IrAl (space group Pm-3m), randomly placed interstitial N atoms, 2.8 per 100 lattice sites, begun on the site that a learned potential chose / LDA on PBEsol geometries (remark: the interstitials may not be on their most stable site; many interstitials left their starting site) / change in energy per interstitial if begun instead on the site that a DFT search chose: -0.03 eV
Cd substitutional at the W site of freestanding single-layer 2H-WS2 / DFT-HSE06 (remark: not checked against measurements) / formation energy of the neutral defect relative to bulk hcp Cd and bulk bcc W: 6.30 eV
rhombohedral LaAlO3, nitrogen-hafnium pair (N_{O}–Hf_{Al}), charge +2, C1 symmetry, local vibrational mode: the only one found about its light atoms / PBEsol at r2SCAN's lattice (remark: its lab check passed, but had no case like this) / harmonic vibrational frequency: 906 cm⁻¹
Pca2₁ HfO2 with Sr on 3.12% and Nb on 6.25% of the cation sites, stress-free, one quasi-random Hf29Nb2SrO64 cell / DFT (LDA) (remark: not checked against measurements) / average high-frequency dielectric constant ε_∞: 5.27
interfacial Si dangling bond (O₂Si back-bonds) at the Si(110)/SiO2 interface, 1.4 Å into the amorphous SiO2 from interface 1, total charge 0, reaction: Si• + HF → Si-F + H / LC-ωPBE (remark: one path at one site in one model; the released atom ends up bonded, not free; the climb out of an intermediate well exceeds this barrier; more than one step, with one saddle converged; not checked against measurements) / forward reaction barrier: 0.47 eV
SiH2I2 adsorbed on Si-terminated Mo5Si3(110) / rev-vdW-DF2 (remark: this method missed its lab check; some starts fell apart, so it may be short-lived) / adsorption energy ΔE_ads (exothermic negative): -2.07 eV / formation energy w.r.t. HI(g) + SiH4(g) + H2(g): -3.40 eV
reaction Ir(C2H4)2(Cp)* → Ir(cyclo[CCHCHCHCH])(C2H4)2* + H* on Ir(211) precovered with 5.5 H per nm², 1.82 nm² cell / optB88-vdW//rev-vdW-DF2 (remark: the same calculation in rev-vdW-DF2 missed its lab check on clean surfaces' barriers; the barrier may be far too high, as the path may not begin at the reactant's lowest pose) / E_TS − E(gas-phase reactant): -1.75 eV / transition-state destabilization relative to the clean surface, both energies referenced to the gas (positive = less stable): 1.76 eV
clean 2×1-reconstructed Si(001) surface, band of the twist of SiH2 bonded to C and Si (mixed with the rock of CH3 bonded to Si; one mode per cell) at the reacting site after the step SiH3CH3(g) → SiH2CH3* + H* (at the two atoms of one dimer (bare Si and bare Si)), 2.4 nm² cell / r2SCAN+rVV10 (remark: not checked against measurements; the product may have lower forms) / IR band intensity per simulation cell (electric field along the surface normal): 0.0 km/mol
atomic F adsorbate/HfN(100) (mixed Hf/N termination) / r2SCAN+rVV10//rev-vdW-DF2 (remark: the same calculation in rev-vdW-DF2 missed its lab check) / adsorption energy ΔE_ads (exothermic negative): -6.39 eV / formation energy with HF(g) and H2(g) as reference states: -2.72 eV
amorphous Al2O3 on an amorphous In3GaZn2O8 substrate, In atom (bonded to 5 O at 2.05 to 2.36 Å; 3.3 Å from the defect's centre; 0.4 Å into the amorphous In3GaZn2O8 from the interface) at C on O's site with added H (charge +7; 0.6 Å into the amorphous In3GaZn2O8 from the interface) in a stack / r2SCAN ΔSCF on HSE06 geometries (remark: atoms' shifts narrowly missed their lab check; one small model of the interface; includes a wider rearrangement of the stack; an unsure alignment; atoms move off their sites) / E_B − ⟨E_B⟩ for In 3d (average taken inside the amorphous In3GaZn2O8 without the defect): 1.50 eV
TiSi2 (space group #70), P on Si's site near Si on Ti's site, with a the shortest axis and c the longest / r2SCAN + defect scattering theory (remark: not checked against measurements; another form has nearly the same energy) / direction-averaged residual resistivity per atomic percent in the dilute limit: 25.7 μΩ cm per at.% / dρ_0,a/dc (c → 0): 26.1 μΩ cm per at.% / residual resistivity increase per at.% of defects along [010], dilute limit: 24.5 μΩ cm per at.% / out-of-plane (c-axis) residual resistivity per at.%, dilute limit: 26.6 μΩ cm per at.%
a-Zr2Al2O7, reaction Al-O + H2 → Al-H + H-O of one molecule with one Al-O bond, at one 1.73 Å bond picked as typical, with the attacked Al bonded to 4 O, and the leaving O to 2 Al and 1 Zr at angles of 117° and 130° to the bond / r2SCAN on r2SCAN+rVV10 geometries (remark: barely checked against measurements; a learned potential made the glass; other bonds change too; probably about 0.2 eV too low, to judge by coupled cluster on molecules; the search is unsure in glasses with a metal; includes the molecule's move from another atom, where it may react more easily; the attacked bond doesn't fully break) / activation energy relative to the molecule's lowest-energy state next to the bond: 0.97 eV
the first transition state in the aqueous oxidation of the Si-As bond of SiH2(OH)-AsH2 (a cluster model of arsenic-doped silicon) by H2O2 with NH3, 3 further explicit waters, etchant at 1 mol/L, its parts already together, multistep oxidation; at this point: Si-O forms and H transfer / B3LYP-D4/C-PCM / Si–As distance to the leaving group: 2.389 Å / absolute value of the imaginary frequency: 785 cm⁻¹ / bond-forming Si–O distance: 2.344 Å / angle between the forming bond and the leaving-group bond: 79 degrees
the gas-phase protolysis SiBr3OCH3 + CH3OH → SiBr2(OCH3)2 + HBr / ωB97M-V//ωB97X-D3(BJ) / ΔH of reaction at 298 K: -36.4 kJ mol⁻¹ / Δ_rG(100 °C, 1 bar): -26.7 kJ mol⁻¹ / Δ_rG(200 °C, 1 bar): -23.9 kJ mol⁻¹ / Δ_rG(300 °C, 1 bar): -21.1 kJ mol⁻¹ / Δ_rG(400 °C, 1 bar): -18.4 kJ mol⁻¹
GeH4(ads) on bare monoclinic-phase HfO2(001), coverage 0.95 per nm², intact / HSE06-D3//r2SCAN+rVV10 (remark: not checked against measurements; the surface is metastable, as it has a lower form; at best metastable, as a reacted form is lower in r2SCAN+rVV10) / adsorbate binding energy E_b (more negative = stronger binding): -0.60 eV
RuF5 + SiH3N(CH3)2 → Ru(N(CH3)2)F4 + SiH3F (ligand exchange, gas phase) / ωB97X-D3(BJ) / ΔS_r(T = 298 K, P = 1 bar): -22.0 J/(mol K) / ΔZPE_rxn: 1.0 kJ mol⁻¹
one adsorbed B atom on an W(211) substrate / RPBE (remark: the same calculation in r2SCAN+rVV10 missed its lab check on barriers) / activation energy for adatom hopping along the easiest direction: 0.959 eV
interstitial O atom in the vicinity of the a-SiO2/a-InGaZnO4 interface, 5.1 Å into the amorphous InGaZnO4 from interface 1, bonded to 1 O at charge +2, bonded to 1 Ga + 1 In + 1 Zn at charge 0 / DFT-r2SCAN (remark: one site in one model; the glass itself may hold the carrier; includes a wider rearrangement of the stack; the defect moves or rebonds away from this site; not converged with the cell's size; its depth differs with its charge; the same calculation in HSE06 missed its lab check) / E(+2/0) − E_V, with E_V of amorphous InGaZnO4: 0.70 eV
(101)-oriented α-cristobalite SiO2 with a single-silanol surface concentration of 4.9 × 10¹⁴ cm⁻², surface O atom (bonded to H and Si, and to Al of the adsorbate; 0.1 Å below the adsorbate-free surface's top heavy atom) beside the adsorbed product of the step O-AlMe2* + N2O → O-AlMe(OMe)* + N2 (earlier: AlMe3 monomer binds at O-H and loses Me as CH4), coverage 0.61 per nm² / HSE06 ΔSCF on r2SCAN+rVV10 geometries (remark: its lab check passed, but had no case like this; the product may have lower forms) / O 1s core-level binding energy (CLBE, from the surface's pre-adsorption vacuum level, aligned to one measured peak): 540.07 eV / ΔBE(O 1s) vs. the substrate peak: 2.12 eV
amorphous oxide of In and Zn in the atomic ratio 1:1, O atom (bonded to 3 In and 1 Zn; 3.55 Å from the defect) at an O vacancy holding one H (charge -1; as H on metal; the missing O was bonded to 1 In and 3 Zn; nearest metals Zn at 2.2 Å, Zn at 2.2 Å, Zn at 2.2 Å, In at 2.3 Å and Zn at 2.7 Å) / DFT-r2SCAN (remark: such values missed their lab check; a learned potential made the glass; it may ionize in a larger cell; metals trap two of the electrons, and in HSE06 such forms are almost never as stable as charge +1) / ¹⁷O NMR quadrupolar coupling parameter C_Q: 3.07 MHz / quadrupolar asymmetry parameter η_Q: 0.73
Rh(100) with adsorbed H2O / detailed balance with unit sticking on rev-vdW-DF2 (remark: this method missed its lab check on binding energies) / log10(k_d/s⁻¹) for desorption at 200 °C: 9.7 / log10(k_d/s⁻¹) for desorption at 300 °C: 10.5 / log10(k_d/s⁻¹) for desorption at 400 °C: 11.0
gas-phase insertion pathway from GeCl4 + SiHCl to GeCl3SiHCl2 / ωB97M-V//ωB97X-D3(BJ) / ΔH of reaction at 298 K: -228.3 kJ mol⁻¹ / Δ_rG(100 °C, 1 bar): -170.8 kJ mol⁻¹ / Δ_rG(200 °C, 1 bar): -154.3 kJ mol⁻¹ / Δ_rG(300 °C, 1 bar): -137.8 kJ mol⁻¹ / Δ_rG(400 °C, 1 bar): -121.3 kJ mol⁻¹
h-BN, boron-site beryllium, net spin 1 μB at charge 0 and 0 μB at charge -1 / HISS (remark: such values missed their lab check) / Franck–Condon energy E_FC in final charge state 0, from the ground-state geometry of initial charge state -1: 0.48 eV / Huang–Rhys factor for lattice relaxation after the charge-state change -1 → 0, evaluated in charge state 0: 3.7 / effective vibrational energy ħΩ of the charge 0 state along the 0/-1 configuration coordinate: 119 meV / Franck–Condon energy E_FC in final charge state -1, from the ground-state geometry of initial charge state 0: 0.57 eV / Huang–Rhys factor for lattice relaxation after the charge-state change 0 → -1, evaluated in charge state -1: 4.0 / effective vibrational energy ħΩ of the charge -1 state along the 0/-1 configuration coordinate: 134 meV
amorphous In-Ga-Zn oxide (In:Ga:Zn = 1:1:4), O atom (bonded to 1 In, 1 Ga and 1 Zn at 1.81 to 2.06 Å), defect-free, quenched sample 5 / HSE06 on r2SCAN geometries (remark: such values missed their lab check; a learned potential made the glass) / ¹⁷O NMR quadrupolar coupling parameter C_Q: 5.11 MHz